Calculated properties

Formula & System & Functional & Remark & Result \\
\hline
reconstructed, initially clean β-Si3N4(0001) surface with 4.0 adsorbed H atoms per nm² & 1.50 nm^2 surface supercell & HSE06//r²SCAN+rVV10 & - & E_VBM − E_vac for the upper half of the slab -6.07 eV; lowest unoccupied eigenvalue of the upper half of the slab, aligned to the vacuum level -1.42 eV \\
the gas-phase dissociative electron attachment e⁻ + NbF5(OMe2) → NbF4(OMe2) + F⁻ & - & r²SCAN-D4//ωB97X-D3(BJ) & not checked against measurements & thermodynamic threshold (T = 0 K) 2.39 eV \\